Compound, Symmetry, Case, Method, Remark, Result
"aqueous conversion of [Sn(C2HO4)(H2O)3]⁺ (roughly square pyramidal, singlet, ligand bound by 2 carboxyl O, protonated at carboxyl O) to [Sn(C2HO4)(H2O)2]⁺ (seesaw, singlet, ligand bound by 2 carboxyl O, protonated at carboxyl O)", -, "balanced by liquid water; ligand, in any protonation state: oxalate", LC-ωPBE-D3(BJ)/SMD//B3LYP-D4 with no outer waters, not checked against measurements, standard Gibbs energy difference (products − reactants) at 25 °C -8.4 kJ mol⁻¹
"indium gallium oxide (amorphous, 1 In per 5 Ga)", -, "H atom (neighbours Ga at 1.52 Å (which has 3 O), In at 2.30 Å (6 O); nearest O at 2.19 and 2.60 Å) at interstitial H (charge -1; as H on metal; nearest metals Ga at 1.5 Å, In at 2.3 Å, Ga at 2.3 Å, Ga at 3.5 Å and Ga at 3.5 Å)", HSE06 on r²SCAN geometries, "such values missed their lab check, which had only other elements; a learned potential made the glass; usually not the lowest form at this charge; includes a lasting rearrangement of the glass", nuclear quadrupole coupling constant C_Q of ²H 0.083 MHz; EFG asymmetry parameter η 0.24
Mo(NH3)P(PF3)3 adsorbed on the Mo/N-terminated (001) surface of β-Mo2N, -, -, rev-vdW-DF2, "some starts fell apart, so it may be short-lived", Mo–N bond distance in the adsorbate 2.38 Å
dissociation of adsorbed NH3 to adsorbed NH2 and H on Ir(211) with 1.6 preadsorbed acetylacetonate ligands per nm², -, "1.82 nm² cell, acac: acetylacetonate", r²SCAN+rVV10//rev-vdW-DF2, not checked against measurements; the layer rearranges into a lower form than its reference; the layer has a lower arrangement that the search missed; the search may have missed a lower arrangement of the layer, "surface reaction energy ΔE, each adsorbate in its own cell -0.53 eV"
orthorhombic NiSi (nickel silicide), Pnma, "substrate-free layer, 1.11 nm thick, parallel to the (001) plane, atomic layers: 16, termination: Si on Ni (both surfaces), as-cut outer layer spacing: 0.59 Å, adsorbate: F (ordered, top surface), coverage: 5.9 atoms/nm²", r²SCAN, -, N(E_F) per atom of the conductor 0.393 states/(eV atom)
"dimerized Si(100) (2×1) with a monolayer of Br, one on each dimer atom", -, "C atom (in CH3; bonded to 3 H, and to Si of the surface) of reacted InMe3 (split into C2H6BrIn (with Br from the slab, with no bond to the surface) and CH3 (on Si)), adsorbate coverage of 0.85 per nm²", r²SCAN ΔSCF on r²SCAN+rVV10 geometries, not checked against measurements; other products may be lower, "C 1s binding energy shift with respect to C bound to 3 H and one In in gaseous trimethylindium -0.82 eV; ground-state (initial-state) contribution to the C 1s binding-energy shift relative to C bonded to 3 H and In in gaseous InMe3 0.83 eV; ΔE_FS, final-state part of the C 1s CLS referenced to C bound to 3 H and In in gaseous In(CH3)3 -1.65 eV"
"substitutional Ge_(1−x)Mg_x (Fd-3m, x = 3.12%, [Mg] = 1.4×10²¹ cm⁻³)", -, "regularly spaced neutral dopants, constrained to the pristine r2SCAN cell, no SO coupling, CBM assigned to the L point", LAK on r²SCAN geometries, not checked against measurements, "root-mean-square matrix element for hole scattering by dopants, multiplied by the cell volume, at wavevector transfer 0.78 Å⁻¹ and 0.40 eV from the band edge 180 eV Å³"
rutile SnO2, -, "Mg_{Sn}, charge state -1, 1 unpaired electron, free-carrier scattering neglected, directionally averaged", HSE06 (partly with r²SCAN force constants) + T-matrix and Boltzmann transport, the same calculation in r2SCAN missed its lab check on dopants that give free carriers; the defect's scattering is probably a little low; leaves out scattering by the defect's spin or reorientation; the change in the bonds probably reaches beyond the atoms calculated, defect concentration for a 10% reduction in lattice thermal conductivity at 300 K 2.2e+19 cm^-3; defect concentration for a 50% reduction in lattice thermal conductivity at 300 K 2.8e+20 cm^-3
"freestanding (101)-oriented Hf0.5Zr0.5O2 thin film 6 cation layers thick, cut from the ferroelectric orthorhombic Pca2_1 phase", -, "polarization along c, alternating Hf and Zr planes, 1 F⁻ adsorbed on the positive surface and as many O replaced by F on the negative surface per 37 Å² cell", r²SCAN+rVV10, not checked against measurements; the bare film is only metastable, "reaction energy per pair of surface charges added to the bare film, consuming HF and releasing H2O (negative = favorable) -4.019 eV; shift in bulk-based ionization potential from the bare-slab value (averaged over both surfaces) 0.44 eV"
SiClI_ads → SiCl_ads + I_ads on silicon-terminated Mo5Si3(110), -, -, rev-vdW-DF2, not checked against measurements, "surface reaction energy ΔE, each adsorbate in its own cell -0.63 eV"
"indium gallium oxide (amorphous, 2 In per 1 Ga)", -, "In atom (with a share of the trapped electrons; neighbours O at 2.10, 2.15, 2.24 and 2.41 Å; nearest metal In at 2.81 Å; 2.6 Å from the defect) at interstitial H (charge -1; as a hydroxyl; nearest metals Ga at 2.4 Å, In at 2.5 Å, In at 2.6 Å, In at 2.6 Å and In at 2.9 Å)", r²SCAN, "not checked against measurements; a learned potential made the glass; it may ionize in a larger cell; metals trap two of the electrons, and in HSE06 such forms are almost never as stable as charge +1; without the cell's charged background, about 0.2 eV higher per unit of positive charge; with the core hole its sign may differ", "In 1s binding energy shift in the initial-state approximation, relative to the In mean in the pristine film 0.05 eV; defect-induced initial-state shift in the In 1s binding energy of the same atom 0.02 eV"
tetragonal PbTiO3, -, "Pt_{Ti}, atoms exchanged with reservoirs of the pure elements", HSE06, a hybrid suits this metal reservoir poorly; not checked against measurements, defect formation enthalpy with the Fermi energy at midgap 9.24 eV; favored charge state for the Fermi level at the gap center 0.00 e; E_form at the VBM (q = +1) 9.03 eV; E_form at the VBM (q = 0) 9.24 eV; E_form at the VBM (q = -2) 12.55 eV; E_form at the VBM (q = -4) 16.86 eV
cubic BN, -, "Ni_{B}, net magnetization 3 μB (q = 0), 2 μB (q = -1)", r²SCAN, this method missed its lab check, acceptor ionization energy (-/0) 2.42 eV; (-/0) charge transition level below the CBM 2.57 eV
amorphous InGaZnO4 (a-InGaZnO4), -, "In atom (bonded to 5 O; 3.81 Å from the defect) at an O vacancy with one H 2.6 Å away (charge -1; as H on metal; the missing O was bonded to 1 In, 1 Ga and 1 Zn; the metals nearest to the vacant site are In at 1.5 Å, Ga at 1.6 Å, Ga at 2.6 Å, Ga at 3.5 Å and Ga at 3.6 Å)", r²SCAN, "not checked against measurements; a learned potential made the glass; the structure isn't a minimum in HSE06; metals trap two of the electrons, and in HSE06 such forms are almost never as stable as charge +1; without the cell's charged background, about 0.2 eV higher per unit of positive charge; with the core hole its sign may differ", "In 1s binding energy shift in the initial-state approximation, relative to the In mean in the pristine film 0.10 eV; defect-induced initial-state shift in the In 1s binding energy of the same atom 0.01 eV"
"In-Ga-Zn oxide (amorphous, 2:1:1 metal atomic ratio)", -, "Ga atom (bonded to 5 O; 2.83 Å from the defect) at an O vacancy holding one H (charge -1; as H on metal; the missing O was bonded to 3 In and 1 Zn; nearest metals Zn at 1.7 Å, In at 1.9 Å, In at 2.0 Å, In at 2.4 Å and Ga at 3.7 Å)", HSE06 on r²SCAN geometries, "such values missed their lab check; a learned potential made the glass; it may ionize in a larger cell; metals trap two of the electrons, and in HSE06 such forms are almost never as stable as charge +1", ⁷¹Ga quadrupolar coupling constant C_Q -11.5 MHz
TaN, P-62m, "dissolved W, rich limits set by the pure elements or spontaneous vacancies, ignoring other compounds", optB86b-vdW on r²SCAN geometries, the same calculation in r2SCAN missed its lab check; may not be converged with the cell's size; this route is in doubt, "equilibrium activation energy for diffusion by the Ta vacancy mechanism, relative to its most stable site (Ta-rich limit) 6.75 eV; equilibrium E_a for Ta-vacancy-assisted diffusion from the ground-state site, N-rich 4.07 eV"
the reaction CH3OH* → CH3O* + H* on Ru(0001) precovered with 1.3 hfac per nm², -, "1.59 nm² cell, hfac: hexafluoroacetylacetonate", rev-vdW-DF2, "this method missed its lab check on clean surfaces' barriers; the barrier may be too high, as the path starts above the reactants' lowest state", "activation energy (E_a) relative to the adsorbed reactant state 1.16 eV; reverse barrier height, E_b,rev, from products at infinite separation on the surface 1.62 eV"
hydroxylated m-ZrO2(-111) surface with 4.5 nm⁻² of bridging OH, -, "reaction O-H* + Ta(NMe2)5 → O-Ta(NMe2)4* + HNMe2 (first ligand exchange), periodic cell with a 1.33 nm² cross section", HSE06-D3(BJ)//r²SCAN+rVV10, -, "lowest unoccupied orbital energy of the slab on the vacuum scale after the step, once any gaseous product has left -1.42 eV"
gas-phase dissociative electron attachment e⁻ + RhCp(NH3) → Rh(NH3)⁻ (as loosely held pieces) + Cp, -, -, r²SCAN-D4//ωB97X-D3(BJ), not checked against measurements, thermochemical onset at 0 K 3.03 eV
OH-covered a-Ta2O5 with 4.7 OH sites per nm², -, "reaction O-TaCl4* + H2O → O-TaCl3(OH)* + HCl (co-reactant's ligand exchange; following O-H* + TaCl5 → O-TaCl4* + HCl; the grafted Ta is bonded to one O of the surface; one surface proton has also moved), periodic cell with a 1.27 nm² cross section", transition-state theory on RPBE//r²SCAN+rVV10, r2SCAN+rVV10 missed its lab check on barriers; one patch of a glass that a learned potential made; the barrier may be largely the molecule's release from another site; the products lie above the transition state; the reference surface relaxed to a lower form, common logarithm of the rate coefficient in s⁻¹ for reaction from the adsorbed state at T = 400 °C 8.1
interfacial Mn at coincident Ir(111)/TiN(001), -, "A = 1.02 nm² per solute, coincidence lattice of 16:11 surface meshes, azimuthal rotation 4.3°, TiN strained by 3.6% and 0.3%", r²SCAN, "not checked against measurements; an idealized interface, with no sites tried inside the TiN", "free-surface segregation energy in iridium, solute on the Ir fracture surface, referenced to a bulk substitutional site (negative if bound) -0.29 eV"
MgZnO2 (Pmc21) with Al on 6.25% of the Zn sites (1.3×10²¹ cm⁻³), -, "ordered alloy, periodic array of neutral dopants, at the undoped r2SCAN lattice, no spin-orbit coupling", HSE06 on r²SCAN geometries, not checked against measurements, "band velocity renormalization v/v_undoped at the Fermi surface (corrected for Brillouin-zone folding) 1.03; Fermi-surface spectral weight of the unfolded band 99 %; aluminum admixture in the band at the Fermi energy 0.8 %; projected weight of the undoped band on the atom to be replaced, at the Fermi surface 1.9 %"
"In-Ga-Zn oxide (amorphous, 3:2:1 metal atomic ratio)", -, "In atom (bonded to 6 O; 3.08 Å from the defect) at interstitial H (charge -1; as H on metal; nearest metals In at 1.9 Å, In at 2.2 Å, In at 2.7 Å, In at 2.8 Å and Ga at 2.9 Å)", r²SCAN, "not checked against measurements; a learned potential made the glass; usually not the lowest form at this charge; without the cell's charged background, about 0.2 eV higher per unit of positive charge; with the core hole its sign may differ", "In 1s binding energy shift in the initial-state approximation, relative to the In mean in the pristine film 0.10 eV; defect-induced initial-state shift in the In 1s binding energy of the same atom 0.20 eV"
first transition state in the aqueous cleavage of the B-O bond of B(OH)F-OSi(OH)3 (a cluster model of borosilicate glass) by OH⁻ with N(CH3)4⁺, -, "3 further explicit waters, etchant at 1 mol/L, its parts already together, associative path; at this point: B-O forms and H transfer", ωB97M-V/SMD//B3LYP-D4, -, Wiberg bond index of the B–O bond to the leaving group 0.95; IAO charge on the central B atom 0.99 e; IAO-derived partial atomic charge on the O being displaced -0.89 e; Wiberg bond order of the B–O bond being formed 0.24
amorphous HfO2 and amorphous SiO2 between TiN(001) electrodes with 1.7 more O per nm², -, Si atom (bonded to 3 O at 1.61 to 1.67 Å and 1 Si at 2.41 Å; 1.5 Å from the defect's centre; 4.2 Å into the amorphous SiO2 from the electrode's outer plane) at an O vacancy (4.1 Å into the amorphous SiO2 from the electrode's outer plane) in a stack, PBEsol ΔSCF on r²SCAN geometries, "atoms' shifts narrowly missed their lab check; one small model of the interface; the stack has a lower, rebuilt form; the frozen core made Si's shifts 12% too large in test molecules", Si 2p binding energy shift with respect to the same atom without the defect -0.68 eV; Si 2p initial-state shift referenced to the same atom without the defect -0.17 eV; contribution of final-state screening to the silicon 2p XPS shift compared with the same atom without the defect -0.51 eV
an extra Ru atom in amorphous GeSe, -, "charge +2, Fermi level at mid-gap, mean over cells' lowest sites", HSE06 on r²SCAN geometries, not checked against measurements; a learned potential made the glass; the glass settled further in some cells, E_sol vs. isolated Ru atom -5.67 eV
monoclinic HfO2, P21/c, "Ca on Hf's site next to Ti on Hf's site, charge -1, spin 1/2, about C1 symmetry, nucleus: O with 3 Hf at 2.15 to 2.18 Å and 1 O at 2.16 Å, with the most spin", HSE06, this charge is never the stable one, p-orbital spin population in the atom's PAW sphere 0.487 electrons
"SiH4* → SiH3* + H* step on rhodium(111) carrying 2.5 preadsorbed N,N'-dimethylacetamidinate (Me-amd) ligands per nm²", -, "1.57 nm² cell, Me-amd: N,N'-dimethylacetamidinate", RPBE//rev-vdW-DF2, "the path may rise further; only an estimate, as no saddle converged", transition-state energy referenced to the vapour-phase reactant 0.62 eV
"c-CeO2(100) (fluorite, Fm-3m, free-standing slab, 6 cation layers)", -, "surface substitution 3 O → 2 N, coverage 1 per 29 Å² on each side", r²SCAN on r²SCAN+rVV10 geometries, not checked against measurements, "surface energy (mean of both faces, relative to the crystal and free NH3 and H2O at 0 K) 4.42 J/m²; energy relative to the bulk cubic (fluorite, Fm-3m) phase and free NH3 and H2O at 0 K 1355.3 meV per cation; substitution energy relative to the bare film per 3 O replaced with 2 N, with NH3 as reactant and H2O as product (negative if favourable) 5.056 eV; absolute vacuum-level difference between the two surfaces 0.00 eV"
bare TiN(100), -, "Si atom (in SiH3; bonded to 3 H, and to 2 Ti of the surface) of the adsorbed product of the step SiH3(NiPr2) → SiH3* + NiPr2*, coverage 0.86 per nm²", RPBE ΔSCF on r²SCAN+rVV10 geometries, "its lab check passed, but had no case like this; the product may have lower forms", BE(Si 2p3/2) relative to the Fermi edge with single-line experimental calibration 99.85 eV
reaction SiHCl3* → SiHCl2* + Cl* on Si-terminated PtSi(011) (axes b < a < c) precovered with 6.3 Cl per nm², -, simulation cell of 1.58 nm² in the surface plane, optB88-vdW//rev-vdW-DF2, "the same calculation in rev-vdW-DF2 missed its lab check on clean surfaces' barriers; the layer rearranges into a higher form than its reference, and a lower one may exist; the barrier may be too high, as the path starts above the reactants' lowest state; the surface itself rearranges", "reverse barrier height, E_b,rev, from products at infinite separation on the surface 1.54 eV"
low quartz (SiO2), -, "Hf_{Si}–Hf_{Si}, charge -1, spin 1/2, about C1 symmetry, nucleus: O with 1 Si at 1.59 Å and 1 Hf at 1.95 Å, 1.95 Å from the atom with the most spin", HSE06, -, isotropic ¹⁷O HFCC -17.8 MHz; uniaxial hyperfine constant b of the oxygen-17 nucleus (A∥ = a + 2b) -1.85 MHz; ¹⁷O quadrupole coupling constant -2.74 MHz; EFG asymmetry parameter η 0.22; atomic spin population (Voronoi partitioning) 0.018 electrons; PAW-sphere s spin population of the atom 0.002 electrons